Calculated properties

Formula, Case, Theory, Remark, Result
neutral Sr atom interacting with a neutral Sn atom in vacuum, for the lowest-energy unrestricted determinant found, scalar-relativistic r2SCAN, "spin-contaminated, so the true ground state's may differ", twice the total spin projection (2S_z) at 2.6 Å 2; twice the total spin projection (2S_z) at 2.8 Å 2
neutral Nb atom interacting with a neutral Te atom in vacuum, for the lowest-energy unrestricted determinant found, scalar-relativistic r2SCAN, -, twice the total spin projection (2S_z) at 1.4 Å 3; twice the total spin projection (2S_z) at 1.5 Å 3; twice the total spin projection (2S_z) at 1.6 Å 3; twice the total spin projection (2S_z) at 1.8 Å 3; twice the total spin projection (2S_z) at 2 Å 3; twice the total spin projection (2S_z) at 2.2 Å 3